Relaxed structures from a DFT study of these cases, among others:
- the reaction 1/2 N2(g) → N(surface) on initially bare Ir(100), after adsorbing 0.9 N per nm²
- the reaction N(g) → N(surface) on initially bare Ir(100), after adsorbing 0.9 N per nm²
- the reaction NH3(g) → N(surface) + 3/2 H2(g) on initially bare Ir(100), after adsorbing 0.9 N per nm²
- the removal of one surface atom as Ir(g) on initially bare Ir(100), after adsorbing 0.9 N per nm²
- the removal of one surface atom as Ir(g) on bare Ir(100)
- the reaction 1/2 N2(g) → N(surface) on initially bare Ir(100), after adsorbing 3.4 N per nm²
- the reaction N(g) → N(surface) on initially bare Ir(100), after adsorbing 3.4 N per nm²
- the reaction NH3(g) → N(surface) + 3/2 H2(g) on initially bare Ir(100), after adsorbing 3.4 N per nm²

They can include metastable forms and reference structures, such as a clean host or a free molecule. Learned potentials proposed many of the starting structures, and made any amorphous part.

The surface at one coverage (Ir80N), relaxed in r2SCAN+rVV10 with the first 32 atoms held:
81
Lattice="10.8437 0 0 0 10.8437 0 0 0 27" pbc="T T F"
Ir 1.355 1.355 2
Ir 4.066 1.355 2
Ir 6.777 1.355 2
Ir 9.488 1.355 2
Ir 1.355 4.066 2
Ir 4.066 4.066 2
Ir 6.777 4.066 2
Ir 9.488 4.066 2
Ir 1.355 6.777 2
Ir 4.066 6.777 2
Ir 6.777 6.777 2
Ir 9.488 6.777 2
Ir 1.355 9.488 2
Ir 4.066 9.488 2
Ir 6.777 9.488 2
Ir 9.488 9.488 2
Ir 0 0 3.917
Ir 2.711 0 3.917
Ir 5.422 0 3.917
Ir 8.133 0 3.917
Ir 0 2.711 3.917
Ir 2.711 2.711 3.917
Ir 5.422 2.711 3.917
Ir 8.133 2.711 3.917
Ir 0 5.422 3.917
Ir 2.711 5.422 3.917
Ir 5.422 5.422 3.917
Ir 8.133 5.422 3.917
Ir 0 8.133 3.917
Ir 2.711 8.133 3.917
Ir 5.422 8.133 3.917
Ir 8.133 8.133 3.917
Ir 1.357 1.355 5.836
Ir 4.064 1.353 5.832
Ir 6.779 1.353 5.832
Ir 9.486 1.355 5.836
Ir 1.357 4.067 5.835
Ir 4.064 4.068 5.832
Ir 6.779 4.068 5.832
Ir 9.486 4.067 5.836
Ir 1.354 6.779 5.831
Ir 4.066 6.775 5.836
Ir 6.778 6.775 5.836
Ir 9.49 6.779 5.831
Ir 1.354 9.487 5.831
Ir 4.066 9.49 5.836
Ir 6.778 9.49 5.835
Ir 9.49 9.487 5.831
Ir 5.422 2.711 7.7
Ir 2.717 0.006 7.787
Ir 8.127 0.006 7.787
Ir 0 2.711 7.784
Ir 2.698 2.711 7.769
Ir 8.146 2.711 7.769
Ir 0 5.426 7.777
Ir 2.717 5.416 7.787
Ir 5.422 5.434 7.768
Ir 8.127 5.416 7.787
Ir 0 8.133 7.776
Ir 2.707 8.133 7.777
Ir 5.422 8.133 7.784
Ir 8.137 8.133 7.777
Ir 0 10.84 7.777
Ir 5.422 10.831 7.769
Ir 1.356 1.355 9.584
Ir 4.078 1.367 9.642
Ir 6.765 1.367 9.642
Ir 9.488 1.355 9.584
Ir 1.356 4.067 9.584
Ir 4.078 4.054 9.642
Ir 6.765 4.054 9.643
Ir 9.487 4.067 9.584
Ir 1.355 6.777 9.587
Ir 4.065 6.777 9.584
Ir 6.778 6.777 9.584
Ir 9.488 6.777 9.586
Ir 1.355 9.488 9.587
Ir 4.066 9.489 9.584
Ir 6.778 9.489 9.584
Ir 9.488 9.488 9.587
N 5.423 2.713 10.511

The surface at one coverage (Ir80N4), relaxed in r2SCAN+rVV10 with the first 32 atoms held:
84
Lattice="10.8437 0 0 0 10.8437 0 0 0 27" pbc="T T F"
Ir 1.355 1.355 2
Ir 4.066 1.355 2
Ir 6.777 1.355 2
Ir 9.488 1.355 2
Ir 1.355 4.066 2
Ir 4.066 4.066 2
Ir 6.777 4.066 2
Ir 9.488 4.066 2
Ir 1.355 6.777 2
Ir 4.066 6.777 2
Ir 6.777 6.777 2
Ir 9.488 6.777 2
Ir 1.355 9.488 2
Ir 4.066 9.488 2
Ir 6.777 9.488 2
Ir 9.488 9.488 2
Ir 0 0 3.917
Ir 2.711 0 3.917
Ir 5.422 0 3.917
Ir 8.133 0 3.917
Ir 0 2.711 3.917
Ir 2.711 2.711 3.917
Ir 5.422 2.711 3.917
Ir 8.133 2.711 3.917
Ir 0 5.422 3.917
Ir 2.711 5.422 3.917
Ir 5.422 5.422 3.917
Ir 8.133 5.422 3.917
Ir 0 8.133 3.917
Ir 2.711 8.133 3.917
Ir 5.422 8.133 3.917
Ir 8.133 8.133 3.917
Ir 1.356 1.353 5.834
Ir 4.06 1.354 5.829
Ir 6.779 1.358 5.831
Ir 9.488 1.352 5.836
Ir 1.355 4.066 5.844
Ir 4.062 4.068 5.849
Ir 6.777 4.066 5.834
Ir 9.493 4.065 5.849
Ir 1.355 6.78 5.834
Ir 4.067 6.78 5.836
Ir 6.776 6.775 5.831
Ir 9.494 6.779 5.829
Ir 1.355 9.488 5.832
Ir 4.074 9.507 5.827
Ir 6.777 9.488 5.792
Ir 9.48 9.47 5.827
Ir 2.697 2.729 7.727
Ir 5.418 2.706 7.73
Ir 8.145 2.713 7.743
Ir 0.014 5.404 7.727
Ir 5.41 5.42 7.743
Ir 8.137 5.427 7.73
Ir 5.437 0.006 7.768
Ir 0.006 2.716 7.76
Ir 2.705 5.417 7.76
Ir 0.008 8.136 7.767
Ir 2.725 8.139 7.775
Ir 5.422 8.134 7.774
Ir 8.117 8.126 7.768
Ir 2.703 10.84 7.767
Ir 8.132 10.842 7.774
Ir 10.829 10.837 7.775
Ir 9.482 1.319 9.618
Ir 6.762 1.433 9.579
Ir 6.793 6.699 9.579
Ir 4.072 6.814 9.618
Ir 1.355 9.488 9.573
Ir 4.075 9.519 9.564
Ir 6.777 9.488 9.564
Ir 9.48 9.457 9.564
Ir 1.319 1.411 9.663
Ir 4.12 1.438 9.669
Ir 1.392 6.722 9.663
Ir 9.434 6.695 9.669
Ir 5.541 3.98 9.958
Ir 8.014 4.153 9.959
Ir 2.681 3.982 10.091
Ir 0.03 4.151 10.091
N 9.42 3.014 10.585
N 4.135 5.118 10.585
N 2.705 2.156 10.766
N 0.005 5.976 10.766

The surface at one coverage (Ir80N8), relaxed in r2SCAN+rVV10 with the first 32 atoms held:
88
Lattice="10.8437 0 0 0 10.8437 0 0 0 27" pbc="T T F"
Ir 1.355 1.355 2
Ir 4.066 1.355 2
Ir 6.777 1.355 2
Ir 9.488 1.355 2
Ir 1.355 4.066 2
Ir 4.066 4.066 2
Ir 6.777 4.066 2
Ir 9.488 4.066 2
Ir 1.355 6.777 2
Ir 4.066 6.777 2
Ir 6.777 6.777 2
Ir 9.488 6.777 2
Ir 1.355 9.488 2
Ir 4.066 9.488 2
Ir 6.777 9.488 2
Ir 9.488 9.488 2
Ir 0 0 3.917
Ir 2.711 0 3.917
Ir 5.422 0 3.917
Ir 8.133 0 3.917
Ir 0 2.711 3.917
Ir 2.711 2.711 3.917
Ir 5.422 2.711 3.917
Ir 8.133 2.711 3.917
Ir 0 5.422 3.917
Ir 2.711 5.422 3.917
Ir 5.422 5.422 3.917
Ir 8.133 5.422 3.917
Ir 0 8.133 3.917
Ir 2.711 8.133 3.917
Ir 5.422 8.133 3.917
Ir 8.133 8.133 3.917
Ir 1.355 1.354 5.835
Ir 4.066 1.357 5.835
Ir 6.777 1.354 5.835
Ir 9.488 1.357 5.835
Ir 1.353 4.072 5.838
Ir 4.064 4.06 5.838
Ir 6.775 4.072 5.838
Ir 9.486 4.06 5.838
Ir 1.355 6.776 5.835
Ir 4.066 6.779 5.835
Ir 6.777 6.776 5.835
Ir 9.488 6.779 5.835
Ir 1.353 9.494 5.838
Ir 4.064 9.482 5.838
Ir 6.775 9.494 5.838
Ir 9.486 9.482 5.838
Ir 2.725 2.73 7.706
Ir 8.147 2.73 7.706
Ir 0.014 5.403 7.706
Ir 5.436 5.403 7.706
Ir 2.725 8.152 7.706
Ir 8.147 8.152 7.706
Ir 0.014 10.825 7.706
Ir 5.436 10.825 7.706
Ir 2.699 0.011 7.763
Ir 8.121 0.011 7.763
Ir 5.41 2.7 7.763
Ir 10.832 2.7 7.763
Ir 2.699 5.433 7.763
Ir 8.121 5.433 7.763
Ir 5.41 8.122 7.763
Ir 10.832 8.122 7.763
Ir 4.241 1.173 9.664
Ir 9.663 1.173 9.664
Ir 1.53 1.538 9.664
Ir 6.952 1.538 9.664
Ir 4.241 6.594 9.664
Ir 9.663 6.594 9.664
Ir 1.53 6.96 9.664
Ir 6.952 6.96 9.664
Ir 3.909 3.83 9.85
Ir 9.331 3.83 9.85
Ir 1.198 4.302 9.85
Ir 6.62 4.302 9.85
Ir 3.909 9.252 9.85
Ir 9.331 9.252 9.85
Ir 1.198 9.724 9.85
Ir 6.62 9.724 9.85
N 2.34 2.982 10.697
N 7.762 2.982 10.697
N 5.051 5.151 10.697
N 10.473 5.151 10.697
N 2.34 8.404 10.697
N 7.762 8.404 10.697
N 5.051 10.573 10.697
N 10.473 10.573 10.697

The surface at one coverage (Ir80N12), relaxed in r2SCAN+rVV10 with the first 32 atoms held:
92
Lattice="10.8437 0 0 0 10.8437 0 0 0 27" pbc="T T F"
Ir 1.355 1.355 2
Ir 4.066 1.355 2
Ir 6.777 1.355 2
Ir 9.488 1.355 2
Ir 1.355 4.066 2
Ir 4.066 4.066 2
Ir 6.777 4.066 2
Ir 9.488 4.066 2
Ir 1.355 6.777 2
Ir 4.066 6.777 2
Ir 6.777 6.777 2
Ir 9.488 6.777 2
Ir 1.355 9.488 2
Ir 4.066 9.488 2
Ir 6.777 9.488 2
Ir 9.488 9.488 2
Ir 0 0 3.917
Ir 2.711 0 3.917
Ir 5.422 0 3.917
Ir 8.133 0 3.917
Ir 0 2.711 3.917
Ir 2.711 2.711 3.917
Ir 5.422 2.711 3.917
Ir 8.133 2.711 3.917
Ir 0 5.422 3.917
Ir 2.711 5.422 3.917
Ir 5.422 5.422 3.917
Ir 8.133 5.422 3.917
Ir 0 8.133 3.917
Ir 2.711 8.133 3.917
Ir 5.422 8.133 3.917
Ir 8.133 8.133 3.917
Ir 9.488 1.325 5.847
Ir 1.352 1.354 5.835
Ir 4.066 1.356 5.808
Ir 6.781 1.354 5.835
Ir 9.488 4.04 5.814
Ir 1.337 4.08 5.842
Ir 6.795 4.08 5.842
Ir 1.352 6.782 5.822
Ir 6.78 6.782 5.822
Ir 9.488 6.753 5.825
Ir 1.37 9.505 5.844
Ir 4.066 9.51 5.812
Ir 6.763 9.505 5.844
Ir 4.066 4.079 5.866
Ir 4.066 6.772 5.851
Ir 9.488 9.473 5.868
Ir 2.699 2.706 7.681
Ir 5.433 2.706 7.681
Ir 8.142 2.74 7.728
Ir 10.834 2.74 7.728
Ir 8.136 5.412 7.724
Ir 10.84 5.412 7.724
Ir 0.005 8.114 7.694
Ir 2.717 8.143 7.706
Ir 5.415 8.143 7.706
Ir 8.128 8.114 7.694
Ir 2.709 0.001 7.762
Ir 5.424 0.001 7.762
Ir 8.134 0.012 7.796
Ir 10.842 0.012 7.796
Ir 2.703 5.421 7.757
Ir 5.43 5.421 7.757
Ir 4.066 1.419 9.592
Ir 1.35 1.431 9.675
Ir 6.782 1.431 9.675
Ir 9.488 1.46 9.657
Ir 1.362 6.813 9.676
Ir 6.771 6.813 9.676
Ir 9.488 6.77 9.742
Ir 4.066 6.896 9.715
Ir 2.765 3.894 10.007
Ir 5.368 3.894 10.006
Ir 8.182 9.268 9.993
Ir 10.795 9.268 9.993
Ir 2.672 9.312 10.117
Ir 5.46 9.312 10.117
Ir 0.09 4.329 10.18
Ir 8.043 4.329 10.179
N 1.291 10.579 10.546
N 4.066 10.625 10.54
N 6.842 10.579 10.546
N 9.488 10.575 10.549
N 9.488 3.086 10.628
N 4.066 5.089 10.674
N 1.342 2.993 10.891
N 6.79 2.993 10.89
N 0.052 6.046 10.961
N 8.081 6.046 10.961
N 2.635 7.592 10.952
N 5.498 7.591 10.952

The surface at one coverage (Ir80N16), relaxed in r2SCAN+rVV10 with the first 32 atoms held:
96
Lattice="10.8437 0 0 0 10.8437 0 0 0 27" pbc="T T F"
Ir 1.355 1.355 2
Ir 4.066 1.355 2
Ir 6.777 1.355 2
Ir 9.488 1.355 2
Ir 1.355 4.066 2
Ir 4.066 4.066 2
Ir 6.777 4.066 2
Ir 9.488 4.066 2
Ir 1.355 6.777 2
Ir 4.066 6.777 2
Ir 6.777 6.777 2
Ir 9.488 6.777 2
Ir 1.355 9.488 2
Ir 4.066 9.488 2
Ir 6.777 9.488 2
Ir 9.488 9.488 2
Ir 0 0 3.917
Ir 2.711 0 3.917
Ir 5.422 0 3.917
Ir 8.133 0 3.917
Ir 0 2.711 3.917
Ir 2.711 2.711 3.917
Ir 5.422 2.711 3.917
Ir 8.133 2.711 3.917
Ir 0 5.422 3.917
Ir 2.711 5.422 3.917
Ir 5.422 5.422 3.917
Ir 8.133 5.422 3.917
Ir 0 8.133 3.917
Ir 2.711 8.133 3.917
Ir 5.422 8.133 3.917
Ir 8.133 8.133 3.917
Ir 1.382 1.355 5.826
Ir 6.751 1.355 5.757
Ir 9.482 1.355 5.837
Ir 1.382 4.066 5.826
Ir 6.751 4.066 5.757
Ir 9.482 4.066 5.837
Ir 1.382 6.777 5.826
Ir 6.751 6.777 5.757
Ir 9.482 6.777 5.837
Ir 1.382 9.488 5.826
Ir 6.751 9.488 5.757
Ir 9.482 9.488 5.837
Ir 4.083 1.355 5.882
Ir 4.083 4.066 5.882
Ir 4.083 6.777 5.882
Ir 4.083 9.488 5.882
Ir 0.036 0 7.684
Ir 0.036 2.711 7.684
Ir 0.036 5.422 7.684
Ir 0.036 8.133 7.684
Ir 2.689 0 7.787
Ir 5.483 0 7.792
Ir 2.689 2.711 7.787
Ir 5.483 2.711 7.792
Ir 2.689 5.422 7.787
Ir 5.483 5.422 7.792
Ir 2.689 8.133 7.787
Ir 5.483 8.133 7.792
Ir 7.86 1.355 8.026
Ir 7.86 4.066 8.026
Ir 7.86 6.777 8.026
Ir 7.86 9.488 8.026
N 9.156 0 8.644
N 9.156 2.711 8.644
N 9.156 5.422 8.644
N 9.156 8.133 8.644
Ir 1.107 1.355 9.71
Ir 1.107 4.066 9.71
Ir 1.107 6.777 9.71
Ir 1.107 9.488 9.71
Ir 4.077 0 10.06
Ir 4.077 2.711 10.06
Ir 4.077 5.422 10.06
Ir 4.077 8.133 10.06
Ir 6.425 1.355 10.247
Ir 6.425 4.066 10.247
Ir 6.425 6.777 10.247
Ir 6.425 9.488 10.247
Ir 8.945 0 10.62
N 2.803 1.355 10.626
Ir 8.945 2.711 10.62
N 2.803 4.066 10.626
Ir 8.945 5.422 10.62
N 2.803 6.777 10.626
Ir 8.945 8.133 10.62
N 2.803 9.488 10.626
N 10.384 1.355 10.778
N 10.384 4.066 10.778
N 10.384 6.777 10.778
N 10.384 9.488 10.778
N 7.184 0 11.446
N 7.184 2.711 11.446
N 7.184 5.421 11.446
N 7.184 8.132 11.446
